DFT results

CaB₂GeO₆ (R3̄) was studied in DFT-HSE06 (remark: doubtful), where its hole effective mass (harmonic mean over directions) equals 2.832 m_e.
C12H12N2S2 (P-1) (at 3 GPa) was studied in rVV10, where its hole effective mass (harmonic mean over directions) equals 1.526 m_e.
Within r2SCAN+D3(BJ), Al3P2As (P3m1) is found to have a hole effective mass (harmonic mean over directions) of 0.335 m_e.
Sn₂Li₄Ba₂SeS₅Te₂ (Cm) was studied in HLE16, where its hole effective mass (harmonic mean over directions) equals 1.165 m_e.
SrMoS4 (I41/amd) was studied in optB88-vdW, where its hole effective mass (harmonic mean over directions) equals 2.026 m_e.
C₄H₆N₂S₂Sn (Pmmn) (P = 3 GPa) was studied in rVV10, where its hole effective mass (harmonic mean over directions) equals 2.335 m_e.
Within vdW-DF-cx, lutetium aluminum niobium oxide (Lu₂AlNbO₇) (Cm) (remark: doubtful) is found to have a hole effective mass (harmonic mean over directions) of 3.304 m_e.
Within DFT-r2SCAN, barium lead scandium oxide (BaPbSc₄O₈) (F4̄3m) is found to have a hole effective mass (harmonic mean over directions) of 1.796 m_e.
lead cadmium tin sulfide (PbCdSnS₃) (P3m1) was studied in DFT (LDA), where its hole effective mass (harmonic mean over directions) equals 0.430 m_e.
Within DFT-r2SCAN, PbPo (F4̄3m) is found to have a hole effective mass (harmonic mean over directions) of 0.347 m_e.
Li4CdN2 (C2/m) was studied in DFT (LDA), where its hole effective mass (harmonic mean over directions) equals 1.165 m_e, its arithmetic mean of the Voigt and Reuss shear moduli equals 45.94 GPa, its modulus of elasticity (Hill average) equals 114.4 GPa, its ν_VRH equals 0.245 and its aggregate compressional wave velocity VP equals 6.010 km/s.
Within r2SCAN+D3(BJ), chrysene (C₁₈H₁₂) (P = 0.5 GPa) is found to have a hole effective mass (harmonic mean over directions) of 1.769 m_e.
CdBAsO₅ (P3₁21) was studied in DFT-PBEsol (remark: doubtful), where its hole effective mass (harmonic mean over directions) equals 1.514 m_e.
K2MoOCl5 (I4mm) was studied in DFT-HSE06, where its hole effective mass (harmonic mean over directions) equals 2.076 m_e and its largest single-site spin moment (m_max) equals 0.906 Bohr magnetons.
CSe₂ (P4₂/mnm) (+0.75% shear deformation between [110] and [001]) was studied in r2SCAN+D3(BJ) (remark: doubtful), where its hole effective mass (harmonic mean over directions) equals 1.185 m_e.
orthorhombic HgO (uniaxial strain ε = +1.5% along [100]) was studied in r2SCAN+rVV10, where its hole effective mass (harmonic mean over directions) equals 1.219 m_e, its energy relative to the unstrained structure equals 1.007 meV per atom and its stress along the uniaxial loading direction (positive for tension) equals 1.330 GPa.
Within r2SCAN+D4, C₂H₆Zn (P2₁/c) (remark: doubtful) is found to have a hole effective mass (harmonic mean over directions) of 2.416 m_e.
magnesium vanadium oxide (Mg₂V₂O₇) (C2/m) was studied in optB88-vdW, where its hole effective mass (harmonic mean over directions) equals 2.399 m_e.
SrZrTi2O7 (C2) was studied in DFT-HSE06 (remark: doubtful), where its hole effective mass (harmonic mean over directions) equals 3.330 m_e.
Within DFT-r2SCAN, yttrium scandium indium nitride (Y₂ScInN₄) (Cmmm) is found to have a hole effective mass (harmonic mean over directions) of 0.420 m_e, an arithmetic mean of the Voigt and Reuss shear moduli of 119.0 GPa, a modulus of elasticity (Hill average) of 291.9 GPa, a ν_VRH of 0.227 and an aggregate compressional wave velocity VP of 7.446 km/s.
SrBaGe₂Se₄ (P2/m) (constrained to the BaSrSn₂Se₄ lattice) was studied in TASK (remark: doubtful), where its hole effective mass (harmonic mean over directions) equals 0.700 m_e.
Within vdW-DF-cx, strontium oxide (SrO₂) (C2/c) (+0.75% shear deformation between [010] and [001]) (remark: doubtful: the differences between the cells may be largely numerical noise or rounding) is found to have a hole effective mass (harmonic mean over directions) of 1.742 m_e.
As₄SO₇ (P1̄) (constrained to the P₄SO₇ lattice) was studied in r2SCAN+D3(BJ) (remark: doubtful), where its hole effective mass (harmonic mean over directions) equals 1.656 m_e.
GeS2 (I-42d) (-1% biaxial strain in the (100) plane) was studied in PBEsol+D3(BJ), where its hole effective mass (harmonic mean over directions) equals 0.481 m_e, its energy relative to the unstrained structure equals 1.027 meV per atom and its avg. in-plane stress (+ = tension) equals -0.781 GPa.